Computed values

trigonal CuNaClI [#156], neutral Cu vacancy (V_Cu), 36-atom host supercell, chemical potentials taken from the elemental phases by HSE06 (remark: doubtful: it includes the strain energy of another functional's geometry) => defect formation energy 1.03 eV
monoclinic Sn2Ag3Au4 (100) surface [#12], thickness t = 4.4 Å by LDA (remark: doubtful: it includes the strain energy of another functional's geometry) => surface energy 1.25 J/m²
monoclinic Hf4S (001) surface [#13], thickness t = 8.6 Å by r2SCAN => mean distance to the nearest neighbour 2.510 Å, distance between the film's outermost nuclei 6.948 Å, shortest distance between two atoms 2.464 Å
RhPt5 [Cmmm], (100) surface, 7.8 Å film by HSE06 => density of states within about 0.2 eV of the Fermi level 1.024 states/eV per atom
TaZr2Se6, neutral Ta-on-Zr antisite defect (Ta_Zr) in a sheet, 36-atom supercell by LDA => work function 5.27 eV
monoclinic TiLi2Cs2Te4 [#3] by PBEsol => volume 35.4 Å³ per atom
orthorhombic SnIn2Ba5 [#69], substitutional Ga on the Sn site (Ga_Sn), 1 of 4 replaced by optPBE-vdW => density of states within about 0.4 eV of the Fermi level 1.144 states/eV per atom
hexagonal ZnZr2N [#194], neutral N vacancy (V_N), 32-atom supercell by PBEsol => density of states within about 0.4 eV of the Fermi level 0.584 states/eV per atom
Mg3Rh3In [R-3m], neutral In-on-Mg antisite, 28-atom cell, from the pure elements by PBEsol => defect formation energy -0.29 eV
tetragonal Ru6NbTa2Ti3 [#139], neutral Ta-on-Ti antisite defect (Ta_Ti) (site 1 of 2), 24-atom supercell by r²SCAN+SOC => density of states within about 0.4 eV of the Fermi level 1.103 states/eV per atom
monoclinic Zn2Cd3S2Se3 [#8], substitutional As on the Se site (As_Se) (next to 1 Cd and 3 Zn), 1 of 9 replaced by HSE06 (remark: doubtful: it includes the strain energy of another functional's geometry) => substitution energy 2.52 eV
hexagonal PbCsCO3F [#187], substitutional Si on the C site (Si_C), 1 of 6 replaced by PBEsol (remark: doubtful: the cell's symmetry or starting geometry may have kept it from a lower structure) => substitution energy -1.32 eV